First-principles data

We ran DD-r²SCAN on a Hg$_\text{Al}$ center in alpha-Al$_2$O$_3$ [R$\bar{3}$c] (spin magnetic moments of 1 and 0 μB in charge states -2 and -3, respectively) (remark: such values missed their lab check) and found that its vertical emission energy for radiative capture of an electron by the defect in charge state -2 is 0.13 eV, its E$_{abs}$ for electron photoemission to the conduction band from q = -3 (vertical) is 3.01 eV, its vertical PL energy, valence band hole captured by the defect at q = -3 is 7.14 eV and its E$_{opt}$ (vertical), hole photoionization to the valence band from charge -2 is 10.02 eV.
When the In$_\text{Hf}$-H$_\text{i}$ complex in monoclinic HfO$_2$ [P2$_1$/c] (total magnetic moment 1 μB for q = -1 and 0 μB for q = -2, metastable configuration at q = -2) is calculated with r2SCAN (remark: one charge is never the lowest (negative U); the pair isn't bound at some charges; one charge would lose its carrier to a band; the host also self-traps holes; such energies were too low in their lab check), the vertical PL energy, valence band hole captured by the defect at q = -2 is 4.31 eV.